First-principles data

hydroxylated monoclinic ZrO2(-111), with 4.5 bridging OH per nm², Si atom (in SiH2; bonded to 2 H, and to 2 O of the surface) of reacted SiH2Cl2 (split into SiH2 (on O) and 2 × Cl (on Zr)), coverage 0.75 per nm² | r2SCAN ΔSCF on r2SCAN+rVV10 geometries (remark: not checked against measurements; other products may be lower) | chemical shift of the silicon 2p3/2 binding energy relative to Si with 2 H and 2 Cl neighbours in SiH2Cl2 vapour: -2.51 eV | initial-state term of the Si 2p3/2 BE shift against Si with bonds to 2 H and 2 Cl in SiH2Cl2 vapour: -1.26 eV | Si 2p3/2 final-state shift with respect to Si bonded to 2 H and 2 Cl in the free SiH2Cl2 molecule: -1.25 eV
an O vacancy near the interface of amorphous Al2O3 on amorphous InGaZnO4, 5.1 Å into the amorphous Al2O3 from interface 1, at a site bonded to 4 Al | r²SCAN (remark: one site in one model; shallow levels aren't counted; a nearby site is lower; a lower state of another sort isn't counted; a lower structure may be missing) | stable defect charge from VBM to CBM of amorphous InGaZnO4: 2 e
SrSn3 (R-3m), DFT-r2SCAN optimised crystal structure | r²SCAN | ρ₀λ product along a (constant mean free path approximation): 28.6 ×10⁻¹⁶ Ω m² | (ρ₀λ)_c, constant mean free path: 25.7 ×10⁻¹⁶ Ω m² | resistivity × mean free path (constant MFP, based on direction-averaged conductivity): 27.5 ×10⁻¹⁶ Ω m²
*CH3C + *O → *CH2C + *OH on Mo(321) | harmonic transition-state theory on RPBE//rev-vdW-DF2 | log10 of the site-normalized forward rate constant in s⁻¹ at unit coverages, 200 °C: 0.6 | log10 of the site-normalized forward rate constant in s⁻¹ at unit coverages, 300 °C: 2.8 | log10 of the site-normalized forward rate constant in s⁻¹ at unit coverages, 400 °C: 4.3 | log10 of the reverse rate constant in s⁻¹ at 300 °C, per site at unit coverages: 4.3
a-SiO2 with a surface OH coverage of 4.1 per nm², reaction C4H10O3P* + H* → BuPO3H2 at a full inhibitor layer of butylphosphonic acid (bound by BuPO3H2 + OH* → PC4H10O3* + H2O; 3.4 per nm²), supercell area of 1.45 nm² | transition-state theory on ωB97M-V//r2SCAN+rVV10 (remark: r2SCAN+rVV10 missed its lab check on layers' densities and losses; one patch of a glass that a learned potential made; the slab has a lower form) | activation energy of the forward reaction from the local Arrhenius slope at 250 °C: 2.33 eV | decadic logarithm of the rate constant for the forward step in s⁻¹ at 250 °C: -8.8
gaseous SiCl4(NMe3) | PBE0-D3(BJ) | dipole moment: 1.49 D | E(HOMO): -6.45 eV | calculated HOMO-LUMO separation: 5.66 eV | zero-point vibrational energy (ZPVE): 338.5 kJ mol⁻¹ | standard entropy S° at 298 K: 476 J/(mol K) | harmonic wavenumber of the most intense infrared absorption: 621 cm⁻¹
Σ13 [001](320) symmetrical tilt grain boundary in fcc silver | r²SCAN | shortest silver-silver distance: 2.62 angstrom
cyclo[C(CC)CCC(CH3)(O)CHCH](ads) → CH3C(O)CHCHC(CC)CC(ads) on Ru(10-11) | optB88-vdW//rev-vdW-DF2 (remark: the same calculation in rev-vdW-DF2 missed its lab check) | forward activation barrier from the adsorbed reactant: 0.84 eV
SiH2(NEt2)2 adsorbed on hydroxylated anatase TiO2(001), with 4.7 terminal OH per nm², coverage 0.39 per nm², reacted: its Si on 1 O, rearranged, and in the adsorbate 1 Si-H bond opened and 1 N-H bond formed, and in the surface 1 O-H bond opened and 1 O-H bond formed | RPBE-D3//r2SCAN+rVV10 (remark: not checked against measurements; electrons probably enter the slab's conduction band, so it's sensitive to the cell and method; the real surface's reconstruction is left out; other products may be lower) | reactive adsorption energy from the gas (negative if exothermic): -1.79 eV
oxygen ingress at the (110) face of tungsten, 1.8 O atoms/nm², from its most stable site on the surface to that 2.15 to 4.3 Å deep | RPBE on rescaled rev-vdW-DF2 geometries | zero-point-exclusive overall barrier height: 5.54 eV
the gas-phase reaction VF3 → VF2 + F | CCSD(T)//PBE0-D3(BJ) (remark: the program warned about an electronic state) | bond strength as the dissociation enthalpy at T = 298 K: 475.7 kJ mol⁻¹
wurtzite ZnO, Cu–F defect pair (Cu_Zn–F_O), charge +1, spin 1/2, about Cs symmetry, nucleus: Zn with 4 O at 1.96 to 2.00 Å, 3.1 Å from the atom with the most spin, mean of 2 alike | r2SCAN on HSE06 geometries | ⁶⁷Zn electric quadrupole coupling e²qQ/h: 4.71 MHz | N↑ − N↓ in the atom's Voronoi cell: 0.002 electrons
bare tetragonal SrTiO3(001), SrO-ended, etch step *Sr + *OH + HBr(g) → *Sr-Br + H2O(g) (HBr turning OH into H2O, with its Br going to Sr; once the site has reacted with 1 HBr), 1.21 nm² cell | RPBE//r2SCAN+rVV10 (remark: not checked against measurements; other bonds change too) | lowest reaction energy found among the sites, separated reactants to separated products: -1.15 eV
unsaturated bond on a Ga atom bonded to three N atoms, close to the interface of Si3N4 on the polar faces of Al0.25Ga0.75N, Al0.25Ga0.75N side of interface 1 with Si3N4 (Al0.25Ga0.75N(0001), metal polarity), distance 0.6 Å | r²SCAN (remark: one site in one model; shallow levels aren't counted; the defect moves or rebonds away from this site) | lowest-energy charge state with the Fermi level at the Al0.25Ga0.75N valence band edge: 1 e | q (E_F at Al0.25Ga0.75N CBM): -1 e
fluorinated α-Al2O3(0001), with 15.3 F per nm², ligand transfer F* + TiCl4 → Cl* + TiFCl3, which hands Cl to a top Al atom (originally bonded to 3 O and 3 F), 1.37 nm² cell | HSE06-D3(BJ)//r2SCAN+rVV10 (remark: not checked against measurements; a surface atom is also pulled from its site; the product has a lower form) | ΔE_r from isolated reactants to desorbed products: 2.84 eV | ΔE_des of the gaseous product: 1.48 eV
gas-phase ion-pair formation e⁻ + GaMe(nBu) → Ga(nBu)⁺ + CH3⁻ + e⁻ | PBE0-D3(BJ)//ωB97X-D3(BJ) (remark: not checked against measurements) | thermodynamic threshold energy at 0 K: 8.62 eV